Simulation summary

| formula | symmetry | functional | result |
|---|---|---|---|
| IrRh9V2 | P4/mmm, No. 123 | r2SCAN | DOS(EF) (with SOC) 0.88 per eV per atom; cohesive energy with SOC 5.51 eV per atom |
| Mo2Ta6Ti | C2/m, No. 12 | r2SCAN | DOS(EF) (with SOC) 0.99 per eV per atom |
| Pd7ScTe2 | I4/mmm, No. 139 | r2SCAN | DOS(EF) (with SOC) 0.51 per eV per atom |
| AuGeLa | P6_3mc, No. 186 | r2SCAN | DOS(EF) (with SOC) 0.18 per eV per atom |
| AuIn4Y5 | P4/mmm, No. 123 | r2SCAN | DOS(EF) (with SOC) 0.60 per eV per atom |
| Ge2PtZr2 | P4/mbm, No. 127 | r2SCAN | DOS(EF) (with SOC) 0.56 per eV per atom |
| AlGe4Pt3Y2 | P-4m2, No. 115 | r2SCAN | DOS(EF) (with SOC) 0.21 per eV per atom |
| AgPt5Si | P4/mmm, No. 123 | r2SCAN | DOS(EF) (with SOC) 0.66 per eV per atom |
| CuPt3Si4Y2 | P-4m2, No. 115 | r2SCAN | DOS(EF) (with SOC) 0.36 per eV per atom; cohesive energy with SOC 5.66 eV per atom |
| Ga2In12Sn5 | C2/m, No. 12 | r2SCAN | DOS(EF) (with SOC) 0.47 per eV per atom |
| Co2Fe3O24P6Sn | P1, No. 1 | r2SCAN+U | DOS(EF) (with SOC) 0.23 per eV per atom |
| HfInSc3 | P2_1/m, No. 11 | r2SCAN | DOS(EF) (with SOC) 0.81 per eV per atom |
| CsSe2U | P6_3/mmc, No. 194 | r2SCAN+rVV10 | DOS(EF) (with SOC) 0.23 per eV per atom |
| Fe3Sn | Pm-3m | r2SCAN | DOS(EF) (with SOC) 0.41 per eV per atom |
| Cu5Pd6Pt | P2/m, No. 10 | r2SCAN | DOS(EF) (with SOC) 0.67 per eV per atom |
| Hf4SrTe8 | C2/m, No. 12 | r2SCAN+rVV10 | DOS(EF) (with SOC) 0.38 per eV per atom |